Simulation summary

- NbMoS2Se2 in P3m1, Sb substituting for Se (next to 3 Nb), 1 of 8 replaced: optB88-vdW electronic density of states near the Fermi level (within about 0.4 eV) 0.351 states/eV per atom
- Mo3Si4 in I4/mmm, neutral vacancy on the Mo sublattice (10-fold site), simulation box of 35 atoms: r²SCAN+SOC electronic density of states near the Fermi level (within about 0.4 eV) 0.290 states/eV per atom
- Au2CuIn2Sn in P-4m2, Al substituting for In (4-fold site), 1 of 8 replaced: HISS electronic density of states near the Fermi level (within about 0.4 eV) 0.297 states/eV per atom
- Rh7In in Fm-3m: BLYP electronic density of states near the Fermi level (within about 0.4 eV) 1.111 states/eV per atom
- TiNb2Ru3 in P4/mmm, Zr substituting for Ti, 1 of 4 replaced: r²SCAN+rVV10 electronic density of states near the Fermi level (within about 0.4 eV) 0.899 states/eV per atom
- purple plague (AuAl2) in Fm-3m: PBEsol electronic density of states near the Fermi level (within about 0.4 eV) 0.298 states/eV per atom
- ScIrAu2 in P4/mmm: LDA electronic density of states near the Fermi level (within about 0.4 eV) 0.197 states/eV per atom
- Mg4Zr4Pd3Pt5 in Cm: BEEF-vdW electronic density of states near the Fermi level (within about 0.4 eV) 0.597 states/eV per atom, excess enthalpy over a mechanical mixture of P63/mmc MgZrPd2 and P63/mmc MgZrPt2 -13.97 meV per atom
- LaRh2 in P63/mmc: MS-B86bl electronic density of states near the Fermi level (within about 0.4 eV) 0.699 states/eV per atom
- Sc6SiAs2Se3 in C2/m: LDA electronic density of states near the Fermi level (within about 0.4 eV) 0.353 states/eV per atom
- Ca2Pt3InAl4 in P-4m2: PBEsol electronic density of states near the Fermi level (within about 0.4 eV) 0.460 states/eV per atom
- Hf4CoBi2 in I4/mcm: r²SCAN electronic density of states near the Fermi level (within about 0.4 eV) 0.678 states/eV per atom